At the ωB97M-V//ωB97X-D3(BJ) level, the Cl⁻ + ZrCl2(OAc)⁺ ion-pair channel of gas-phase ZrCl3(OAc) under electron impact (remark: not checked against measurements) shows an Eth (thermochemical, 0 K) of 7.85 eV.
At the r2SCAN-D4//ωB97X-D3(BJ) level, the gas-phase dissociative ionization e⁻ + GaMe2(nPr) → GaMe(nPr) + CH3⁺ + 2 e⁻ (remark: not checked against measurements) shows an Eth (thermochemical, 0 K) of 13.13 eV.
According to PBE0-D3(BJ)//ωB97X-D3(BJ), the gas-phase dissociative electron attachment e⁻ + nBu → nPr + CH2⁻ (parent molecule: butyl radical) (remark: not checked against measurements) has an Eth (thermochemical, 0 K) of 3.61 eV.
According to PBE0-D3(BJ)//ωB97X-D3(BJ), the gas-phase dissociative electron attachment e⁻ + Al(NEtMe)2 → Al(NEtMe) + NEtMe⁻ (remark: not checked against measurements) has an Eth (thermochemical, 0 K) of 1.46 eV.